DFT results

In8As5Sb3 [Pm] / DFT-HSE06 / calculated E$_{LUMO}$ − E$_{HOMO}$: 0.000 eV
CaB2H8 [P42/m], Ge substituting for B, 1 in 8 / r2SCAN-L / calculated largest energy gap near the Fermi level: 3.362 eV / calculated E$_{LUMO}$ − E$_{HOMO}$: 0.954 eV
Cu$_4$La$_3$SbO$_4$S$_2$Se$_2$ [I4mm] / DFT-HSE06 / volume per atom: 17.1 Å³/atom
Sr$_2$ScBiO$_6$ [P2$_1$/c] / SCAN+rVV10 (remark: doubtful: it includes the strain energy of another functional's geometry) / E$_f$: -2.74 eV atom⁻¹